ScMg8Au6 (space group R-3) was studied in r2SCAN, where its field gradient Vzz (Sc) equals 5.16 ×10²¹ V/m², its field gradient's asymmetry (Sc) equals 0.00, its quadrupole coupling size (Sc) equals 27.4 MHz and its highest NQR line (Sc) equals 5.88 MHz.